Simulation summary

Calculations on Lu2TlC [P63/mmc] with r2SCAN meta-GGA yield an atomic volume of 21.0 Å³ per atom.